adsorbed Al(Me-amd)(C₂H₅) on the aluminum-terminated (100) face of NiAl, Me-amd: N,N'-dimethylacetamidinate | rev-vdW-DF2 | longest C-N bond length in the adsorbate: 1.54 angstrom
Co(Me-amd)2 adsorbed on Co/Si-terminated CoSi2(110), Me-amd: N,N'-dimethylacetamidinate | rev-vdW-DF2 | longest C-N bond length in the adsorbate: 1.52 angstrom | length of the longest C-C bond within the adsorbed species: 1.52 angstrom
Ru(Me-amd)2(CO)2 adsorbed on Ru(10-15) precovered with 10.6 B per nm², 1.69 nm² cell, Me-amd: N,N'-dimethylacetamidinate | rev-vdW-DF2 (remark: the surface itself rearranges; a bond is so stretched that an adsorbate may be little more than its pieces; the search may have missed a lower arrangement of the layer) | longest C-N bond length in the adsorbate: 1.47 angstrom | length of the longest C-C bond within the adsorbed species: 1.50 angstrom | longest C-O bond length in the adsorbate: 1.22 angstrom | Ru–C bond length in the adsorbate: 1.96 angstrom